First-principles data

At the r2SCAN+rVV10 level, the etch step F2(g) → F (on a further Si) + F (on the site's neighbour Si and a further Si), with the surface's Si-Si parted (the first reaction of F2 near the C-Si back bond of (*Si)2CF2; once the site has reacted with 1 F2; C in place of the reacting Si atom) on Si(100)-(2×1):F with one F per dimer atom (1.18 nm² slab model) shows a change in outward dipole moment per cell from the initial surface to the adsorbed products of -0.01 e Å.
According to r2SCAN+rVV10, the etch step (*O)SiF3 + MeOH(g) → *OH + SiF3(OCH3)(g) (MeOH breaking the last Si-O back bond; once the site has reacted with 2 HF) on α-cristobalite SiO2(101) surface with 4.9 single silanols/nm² (1.63 nm² slab model) has a change in supercell dipole along the outward surface normal, from the pre-reaction surface to the post-reaction surface free of gaseous products of 0.25 e Å.